DFT results

Calculations on the cyclo-CCHCH(O)CHCHCH adsorption structure on Rh(211) with RPBE//rev-vdW-DF2 (remark: the same calculation in rev-vdW-DF2 missed its lab check) yield a formation energy (against H2O(g), CH4(g) and H2(g)) of 8.71 eV.